Simulation summary

Crystal	Space group	Case	Functional	Remark	Result
GaP	-	Te-for-P substitution adjacent to a Ga vacancy defect, charge -1, spin 1/2, about Cs symmetry, nucleus: P with 4 Ga at 2.36 to 2.38 Å, 3.79 Å from the atom with the most spin	PBEsol on HSE06 geometries	-	Voronoi atomic spin population ρ 0.037 electrons
Hf0.5Zr0.5O2:(Y,W) in the polar Pca2₁ phase, on 6.25% and 3.12% of cation sites respectively	-	no applied stress, random alloy modelled by one Zr15Hf14Y2WO64 SQS, single-domain, axis convention: 1 the longest axis, 3 parallel to P on the fluorite-referenced branch	DFT (PBEsol)	not checked against measurements	e33 piezoelectric coefficient -1.48 C/m2; e31 piezoelectric coefficient -1.72 C/m2; e32 piezoelectric coefficient -1.61 C/m2; e15 piezoelectric coefficient -0.25 C/m2; e24 piezoelectric coefficient 0.72 C/m2
the aqueous cleavage of the Si-C bond of Si(OH)F2-CH2SiH3 (a cluster model of SiC or SiCO) by NH2O⁻	-	3 further explicit waters, etchant at 1 mol/L, associative path	ωB97M-V/SMD//B3LYP-D4	this method missed its lab check	gas-phase ΔEel part of the activation Gibbs energy at 25 °C 129.6 kJ mol⁻¹; continuum solvation contribution to ΔG‡ at 25 °C -0.7 kJ mol⁻¹; zero-point vibrational energy (ZPVE) contribution to the Gibbs energy of activation at 25 °C -13.1 kJ mol⁻¹; ΔH‡_thermal (25 °C, excl. ZPE) -1.0 kJ mol⁻¹; entropic contribution (−TΔS‡) to the Gibbs free energy of activation at 25 °C 3.6 kJ mol⁻¹
otherwise H-passivated (110) surface of Si	-	band of the Si-H stretch of SiH bonded to three Si (2 modes per cell) at the reacting site after the step Br* + H* → HBr(g) (at two bonded surface atoms (Ge-Br and Ge-H)), in-plane cell area of 1.3 nm²	DFT (PBEsol)	not checked against measurements; the product may have lower forms; rough, from few k-points	absolute IR intensity A per cell (E ∥ surface, both directions summed) 150 km/mol
Mo(CO)2(ads) on N-precovered Mo(321) with an N areal density of 10.8 × 10^14 cm⁻²	-	in-plane cell area 1.11 nm²	optB88-vdW//rev-vdW-DF2	the same calculation in rev-vdW-DF2 missed its lab check on clean surfaces; the surface itself rearranges; the layer rearranges into a higher form than its reference, and a lower one may exist; the layer has a lower arrangement that the search missed; the search may have missed a lower arrangement of the layer; the clean surface was searched harder than the layer	E_ads − E_ads(clean surface), positive if weaker 1.05 eV
(2×1) phase of Cl-covered Ge(001)	-	reaction P(SiH3)3(g) + Cl* → P(SiH3)2* + SiH3Cl(g) (exchange with a surface group; the two bonds swap partners) at a surface Ge atom, A = 2.56 nm² per surface cell	ωB97M-V//r2SCAN+rVV10	not checked against measurements	E_rxn (separated products vs. separated reactants) -0.76 eV; reaction energy from separated reactants to adsorbed products, before desorption -0.78 eV
amorphous In-Ga-O with In:Ga = 1:5	-	O atom (bonded to 1 In and 2 Ga; 3.62 Å from the defect) at an O vacancy holding two H (charge 0; as two H on metals; the missing O was bonded to 3 Ga; nearest metals Ga at 2.0 Å, Ga at 2.1 Å, Ga at 2.5 Å, Ga at 3.4 Å and In at 3.5 Å)	DFT (r2SCAN)	not checked against measurements; a learned potential made the glass; with the core hole its sign may differ	initial-state O 1s core-level binding energy shift relative to the O average in the defect-free film -0.10 eV; initial-state O 1s core-level binding energy shift relative to the same atom in the defect-free structure -0.05 eV
Ir	Fm-3m	(111) cleavage through a layer of substitutional Mo on Ir sites, molybdenum sheet concentration 3.91/nm², equivalent to 1 in every 4 primitive planar cells, neutral supercell, split at an interlayer distance of 2.22 Å	PBEsol on rescaled r2SCAN geometries	not checked against measurements	Griffith work of fracture after relaxation (both fracture surfaces together) 5.56 J/m^2
amorphous In-Ga-Zn-O (In:Ga:Zn = 5:1:3)	-	O atom (bonded to 3 In and 1 Zn; 2.87 Å from the defect) at an O vacancy with one H 2.4 Å away (charge -1; as H on metal; the missing O was bonded to 2 In, 1 Ga and 1 Zn; the metals nearest to the vacant site are In at 1.5 Å, In at 1.8 Å, Zn at 2.6 Å, Ga at 2.9 Å and Zn at 3.7 Å)	LAK on r2SCAN geometries	such values missed their lab check; a learned potential made the glass; it may ionize in a larger cell; metals trap two of the electrons, and in HSE06 such forms are almost never as stable as charge +1	¹⁷O QCC (C_Q) -2.21 MHz
2H-MoSe2	P63/mmc	Au in an interstitial position, Δμi = 0 for all elements, relative to the elemental phases	r2SCAN+rVV10 with HSE06 band edges	a lower state may be missing; not checked against measurements	defect formation energy E^f for a mid-gap Fermi level 2.56 eV; thermodynamically stable charge state at EF = E_VBM + Eg/2 1 e
bare GaN(10-10)	-	Cl atom (bonded to Ga of the surface) of reacted HCl (split into Cl (on Ga) and H (on N)), coverage 1.01 per nm²	r2SCAN on r2SCAN+rVV10 geometries	other products may be lower	ground-state q_Bader(Cl) -0.63 e; Bader charge on Cl in the core-hole state, including the charge of the hole 0.10 e; change in adsorbate Bader electron population from the ground state to the core-hole state (overestimates electron transfer) 0.27
sp²-bonded amorphous BN	-	reaction B-N + HBr → B-Br + H-N of one molecule with one B-N bond, representative scissile bond of 1.44 Å, attacked B center 3-fold coordinated by N, departing N 3-fold by B, angled 110° and 119° from that bond	transition-state theory on r2SCAN+rVV10	not checked against measurements; the glass is a bond-switching model; may be several orders of magnitude too high; the highest of 3 saddles; no tunnelling or back reaction	common logarithm of the rate constant in s⁻¹ at T = 25 °C, given a molecule neighboring the bond -26.1; lg r at 25 °C (reaction frequency r per bond in s⁻¹, gas uptake equilibrated at 1 bar) -42.7
cleavage of cyclo[C(CH)CHCHCHCH]* to cyclo[C(C)CHCHCHCH]* + H* on HfSi(210), Si termination, with axis lengths b < c < a	-	-	optB88-vdW//rev-vdW-DF2	the same calculation in rev-vdW-DF2 missed its lab check	activation energy from the adsorbed reactant 0.83 eV
Si2Ta	P6222	freestanding NW (wire axis ∥ [10-10], D = 0.45 nm), 9 atoms per unit cell, composition Ta3Si6	PBEsol on rescaled r2SCAN geometries	this method missed its lab check on elements' work functions; partly reconstructed from the ideal cut	workfunction ϕ 4.48 eV
NiSi2	Fm-3m	Pt on Si's site, rich limits set by the pure elements or spontaneous vacancies, ignoring other compounds	RPBE on r2SCAN geometries	not checked against measurements; may not be converged with the cell's size	Pt impurity formation energy in the Ni-rich limit, referenced to bulk Pt -1.35 eV; Pt impurity formation energy in the Si-rich limit, referenced to bulk Pt -0.88 eV
β-Si3N4(0001) with 6.0 NH2 and 6.0 NH per nm²	-	band of the wag of CH2 bonded to C and N (mixed with the umbrella of CH3 bonded to C; one mode per cell) at the reacting site after the step N-Hf(NH2)(NEtMe)2* + NH3 → N-Hf(NH2)2(NEtMe)* + HNEtMe (earlier: Hf(NEtMe)4 binds at N-H and loses NEtMe as HNEtMe, then NH3 replaces the grafted group's NEtMe with NH2, releasing HNEtMe), 1.5 nm² cell	DFT (PBEsol)	not checked against measurements; the product may have lower forms	out-of-plane IR intensity per cell 0.7 km/mol